Calculated properties

[DFT (r2SCAN)] Ti3Rh6Fe2Co [No. 12]: density of states within about 0.4 eV of the Fermi level = 0.560 states/eV per atom, spin polarisation near the Fermi level = -61.56 %, largest spin moment on one atom = 3.367 μB
[MACE-MPA-0 (machine-learned potential)] Mn2Pd4InP [No. 166]: volume = 15.6 Å³/atom